Simulation summary

Calculations on MgRu₂O₆ (P4₂/mnm) with r2SCAN+U yield a calculated VBM–CBM gap of 0.81 eV.
As measured, Cu2CdGeS4 (Pmn21) has a band gap of 2.0 eV (wurtz-stannite, 300 K, average or recommended value). Calculations on wurtzite-stannite Cu₂CdGeS₄ (Pmn2₁) with DD-r2SCANH with spin-orbit coupling yield a calculated VBM–CBM gap of 1.73 eV.
Calculations on Zn3BeSe4 (P-43m) with DFT-HSE06 yield a formation energy per atom of -0.87 eV atom⁻¹.
With DFT-HSE06, we obtain for Sr₃CaS₄ (Cmmm) a cell volume per atom of 26.4 Å3/atom.
Calculations on InGaO₃ (R3̄) (carriers: electrons) with HSE06 with spin-orbit coupling where it matters, over all directions yield a conduction-band effective mass of 0.23 mₑ.
Calculations on Zr₄₈CrSi₁₅ (P1) with DFT (LDA) yield a bulk modulus of 127 GPa.
Calculations on ScIrAl₅ (P4/mmm) with DFT-r2SCAN yield a cell volume per atom of 17.0 Å3/atom.
Measurements on Pd (fcc, Fm-3m) find a mean surface energy of 2.1 J/m². Calculations on a (111) slab of Pd with DFT-r2SCAN yield a γ_surf of 1.55 J m-2.
Calculations on a (111) slab of Si₂(CN₂)N₂ (Aea2) with DFT-r2SCAN (remark: may be polar) yield a γ_surf of 1.71 J m-2.
Calculations on a (010) slab of Gd₂ZnTiO₆ (P2₁/c) with r2SCAN+U+rVV10 yield an E_vac − E_CBM (semilocal DFT) of 2.95 eV and a semi-local DFT ionization potential (IP) of 6.51 eV.
Calculations on LiCaNi2As2 (P-3m1) with DFT-r2SCAN yield a bulk modulus of 87 GPa.
With DFT-r2SCAN, we obtain for a (111) slab of Fe₆GeSi (P4/mmm) a γ_surf of 2.08 J m-2.